First-principles data

compound; symmetry; theory; remark; heat of formation [eV per atom]
barium lanthanum ruthenium germanide (BaLaRu2Ge2); P4mm; DFT (r2SCAN); -; -0.62
PbSi3Ge4; R3m; mBEEF; doubtful: it includes the strain energy of another functional's geometry; 0.15
TiCu2Ga intermetallic; P4/mmm; hybrid DFT (HSE06); doubtful: it includes the strain energy of another functional's geometry; -0.12
Ca2AuCu3 intermetallic; Cm; BEEF-vdW; doubtful: it includes the strain energy of another functional's geometry; -0.31